Simulation summary

formula	system	theory	remark	minimum O-Ti distance between adsorbate O and surface Ti [Å]
OH adsorbed on TiN(111), with a full layer of O in the places of the next N, and H on one O in three	coverage 1.08 per nm², intact	RPBE	an idealized termination; at best metastable, as a reacted form is lower in r2SCAN+rVV10; a bond of the surface opens	1.84